Computed values

* wurtzite CdSe, N at the Se position, in the growth that favours it most: r²SCAN+rVV10 with HSE06 band edges (remark: further charges may be stable) E_f(q = +3, E_F = E_VBM) 4.00 eV, E_f(q = +2, E_F = E_VBM) 3.75 eV, E_f(q = +1, E_F = E_VBM) 3.83 eV, E_f(q = 0, E_F = E_VBM) 3.54 eV, E_f(q = -1, E_F = E_VBM) 3.72 eV
* Na2SrMg(PO4)2 in C2/c, (110) surface, ending in O (out of NaPO2) over O, NaPO, NaPO (out of NaPO2) and O: DFT-r2SCAN γ_surf 1.1 J m-2
* (10-10) Li3As surface in P63/mmc, #194, outermost layer a half-occupied layer of Li, subsurface Li2As: DFT-r2SCAN change in distance of the outermost Li atoms from the slab midplane on relaxation -0.08 Å
* Al2SiTe in I-42d, #122, F at the Te position: DFT-HSE06 (1+/1-) thermodynamic transition level above the valence band edge 1.10 eV, (1+/1-) thermodynamic transition level below the conduction band edge 0.49 eV